DFT results

Si42C10O64 model of amorphous silicon oxycarbide containing 9 at.% carbon and no hydrogen, one HF molecule, at the migration bottleneck of one glass model, inside a ring with 8 Si, 2 C and 6 O members, centred 1.92 Å from the nearest atom before gas insertion, tightest contact 1.54 Å from guest H to host O by r²SCAN on r²SCAN+rVV10 geometries (remark: not checked against measurements; the glass is a bond-switching model; for the intact gas, which may also react with the glass) => energy barrier for permeation from the gas phase to the highest saddle point on the most favourable path through the glass 1.48 eV, diffusion activation energy ED (maximum along the most favourable pathway through the glass, measured from the most stable site) 1.87 eV
low-density amorphous SiO2, one NH3 molecule by rev-vdW-DF2 on r²SCAN+rVV10 geometries (remark: not checked against measurements; the glass is a bond-switching model; in some cells the top is approximate, as no saddle converged, or what the saddle joins is unconfirmed, or a lower path may be missing, or one of the path's saddles is unconfirmed, so the barrier may be too low) => median Ea for permeation (highest transition state on the easiest route through the glass vs. the free gas, n = 5 cells) -0.09 eV, median percolation barrier for diffusion through 5 glass cells, each measured from its deepest site 0.64 eV
amorphous SiO2 with one OH group to six Si (modelled as Si36O75H6), one Ne atom, at one cell's bottleneck, in a ring of 7 Si and 7 O atoms, centred 2.1 Å from the nearest atom of the undisturbed glass, closest contact Ne to O 2.34 Å by PBE0-D3(BJ) on r²SCAN+rVV10 geometries (remark: not checked against measurements; the glass is a bond-switching model) => energy barrier for permeation from the gas phase to the highest saddle point on the most favourable path through the glass 0.55 eV, diffusion activation energy ED (maximum along the most favourable pathway through the glass, measured from the most stable site) 0.64 eV
amorphous Si4O5N2, one H2O molecule, at one cell's bottleneck, in a ring of 8 Si, 3 N and 5 O atoms, centred 2.07 Å from the nearest atom of the undisturbed glass, closest contact H to O 1.73 Å by r²SCAN on r²SCAN+rVV10 geometries (remark: not checked against measurements; a learned potential made the glass; for the intact gas, which may also react with the glass; a lower path may be missing) => energy barrier for permeation from the gas phase to the highest saddle point on the most favourable path through the glass 1.17 eV, diffusion activation energy ED (maximum along the most favourable pathway through the glass, measured from the most stable site) 1.66 eV
non-crystalline ZrO2, one N2 molecule, at the bottleneck of one simulation cell, within a ring of 6 Zr and 6 O, centered 1.32 Å from the nearest atom of the unperturbed glass, shortest contact N···O 2.09 Å by r²SCAN+rVV10 (remark: not checked against measurements; a learned potential made the glass; bonds of the glass change; for the intact gas, which may also react with the glass; a lower path may be missing) => energy barrier for permeation from the gas phase to the highest saddle point on the most favourable path through the glass 5.33 eV, diffusion activation energy ED (maximum along the most favourable pathway through the glass, measured from the most stable site) 4.27 eV, ΔZPE (permeation barrier) 0.09 eV
hydrogenated amorphous silicon carbonitride (SiCN:H) with 39% H (modelled as Si36N22C28H54), one HF molecule, at one cell's bottleneck, in a ring of 13 Si, 10 C and 3 N atoms, centred 2 Å from the nearest atom of the undisturbed glass, closest contact H to H 1.58 Å by r²SCAN on r²SCAN+rVV10 geometries (remark: not checked against measurements; the glass is a bond-switching model; for the intact gas, which may also react with the glass) => energy barrier for permeation from the gas phase to the highest saddle point on the most favourable path through the glass 0.12 eV, diffusion activation energy ED (maximum along the most favourable pathway through the glass, measured from the most stable site) 0.75 eV
phosphosilicate glass with one P to eight Si (modelled as Si32P4O74), one He atom by r²SCAN+rVV10 (remark: not checked against measurements; the glass is a bond-switching model) => median Ea for permeation (highest transition state on the easiest route through the glass vs. the free gas, n = 5 cells) 0.20 eV, zero-point-corrected permeation barrier (maximum along the most favorable pathway through the glass, referenced to the isolated gas-phase species, median of 5 simulation cells) 0.24 eV, median percolation barrier for diffusion through 5 glass cells, each measured from its deepest site 0.24 eV, E_diff incl. ZPE (top of easiest path through the glass vs. lowest site, median of 5 cells) 0.27 eV
non-crystalline Si2N2O, one Kr atom, at the diffusion bottleneck of one model cell, within a ring of 6 silicon, 2 nitrogen and 4 oxygen atoms, centred 1.98 Å from the nearest atom of the undistorted glass, with a closest contact of 2.44 Å between Kr and N by PBE0-D3(BJ) on r²SCAN+rVV10 geometries (remark: not checked against measurements; a learned potential made the glass) => energy barrier for permeation from the gas phase to the highest saddle point on the most favourable path through the glass 4.85 eV, diffusion activation energy ED (maximum along the most favourable pathway through the glass, measured from the most stable site) 5.17 eV